Calculations on Au6AgPd5 (Cmmm) with r2SCAN yield a N(EF) including spin-orbit coupling of 0.37 per eV per atom.
With r2SCAN, we obtain for SnPd3Mg2 (P-3m1) a N(EF) including spin-orbit coupling of 0.33 per eV per atom.
Calculations on SnSb11 (P3m1) with r²SCAN+rVV10 yield a N(EF) including spin-orbit coupling of 0.26 per eV per atom.
With r2SCAN, we obtain for Co2Rh2Ir3 (C2/m) a N(EF) including spin-orbit coupling of 1.02 per eV per atom and an E_coh with spin-orbit coupling of 5.55 eV atom⁻¹.
With r2SCAN, we obtain for IrNiTa (C2/m) a N(EF) including spin-orbit coupling of 0.52 per eV per atom and an E_coh with spin-orbit coupling of 6.67 eV atom⁻¹.
Calculations on Ta5Ge (Cmmm) with r2SCAN yield a N(EF) including spin-orbit coupling of 0.60 per eV per atom.
With r2SCAN, we obtain for ThBe13 (Fm-3c) a N(EF) including spin-orbit coupling of 0.17 per eV per atom.
With r2SCAN, we obtain for Al3Ga2ZnTa2 (P-4m2) a N(EF) including spin-orbit coupling of 0.22 per eV per atom.
With r2SCAN, we obtain for VCoIr2 (P4/mmm) a N(EF) including spin-orbit coupling of 0.59 per eV per atom and an E_coh with spin-orbit coupling of 5.90 eV atom⁻¹.
Calculations on GaIrLaN (P4/nmm) with r2SCAN yield a N(EF) including spin-orbit coupling of 0.34 per eV per atom.
Calculations on Pd3NiTi2HfAs4 (Pm) with r2SCAN yield a N(EF) including spin-orbit coupling of 0.17 per eV per atom.
Calculations on Pt2CoMn (P4/mmm) with r2SCAN yield a N(EF) including spin-orbit coupling of 0.40 per eV per atom and an E_coh with spin-orbit coupling of 4.95 eV atom⁻¹.
Calculations on Rh4TaSc3 (P4/mmm) with r2SCAN yield a N(EF) including spin-orbit coupling of 0.58 per eV per atom and an E_coh with spin-orbit coupling of 5.95 eV atom⁻¹.
With r2SCAN, we obtain for YPd5Sn2 (Immm) a N(EF) including spin-orbit coupling of 0.40 per eV per atom.
Calculations on La3PbI3 (I4132) with r²SCAN+rVV10 yield a N(EF) including spin-orbit coupling of 0.46 per eV per atom.
With r2SCAN, we obtain for Sn4Ti3Sc2 (P21/c) a N(EF) including spin-orbit coupling of 0.51 per eV per atom.